Simulation summary

Crystal & Space group & Method & B$_{0}$ [GPa] \\
\hline
ordered InSb$_{0.5}$P$_{0.5}$ & #156 & PBE & 45 \\
CaBe$_{2}$AsP & #12 & PBE & 76 \\
ordered Ga$_{0.5}$Al$_{0.5}$Sb$_{0.25}$As$_{0.75}$ & #8 & SevenNet-0+D3(BJ) (machine-learned potential) & 62 \\
Ga$_{4}$Sb$_{3}$Bi & #25 & PET-MAD-S 1.6 (machine-learned potential) & 46 \\
Fe2Co3Ni3 & Pmmm & MEAM (force field) & 204 \\
ordered MgI$_{1.25}$Br$_{0.75}$ & #8 & PET-OMAD-S+D3(BJ) (machine-learned potential) & 24 \\
KNaBiNbO$_{6}$ & #216 & MACE-MPA-0+D3(BJ) (machine-learned potential) & 138 \\
intermetallic Co$_{6}$Pd & #12 & MEAM (force field) & 235 \\